DFT results

HSE06+D3 predicts that a sheet of AsS2 (space group C2) (1 layer) has a cleavage energy Ecl of 0.2 J m⁻². PET-OMat-S (machine-learned potential) gives Hg substituting for Al (Hg_Al) (site 1 of 2) in ordered In₀.₂₅Al₀.₇₅P (space group P-4m2) (1 out of 12) a substitution energy E_sub of 2.1 eV. DFT (PBEsol) predicts that P substituting for N in Hf2ZrAgN (space group P2/m) (1 in 6) has a substitution energy E_sub of 3.5 eV. SG4 predicts that the (010) TiAl₂ surface (space group Pmmn) (9.4 Å thick layer) has an electron work function of 3.9 eV. r2SCAN meta-GGA predicts that As substituting for Sn (As_Sn) (site 2 of 4) in Au₅GaSn₄ (space group P1) (1 out of 12) has an average DOS within approximately ±0.4 eV of the Fermi level of 0.380 states/eV per atom. DFT (PBEsol) predicts that the (100) surface of RuAl8 (space group I4/mmm) (12.6 Å film) has a specific surface energy of 1.2 J m⁻². HSE06 hybrid DFT gives the (11-20) Pd₂Ni₂AgIn₅ surface (space group P3m1) (8.8 Å thick layer) an electron work function of 4.4 eV. HSE06 hybrid DFT predicts that vanadium substituting for Mo in TiMoC (space group I4₁md) (1 out of 10) (remark: doubtful: it includes the strain energy of another functional's geometry) has a substitution energy E_sub of -0.7 eV.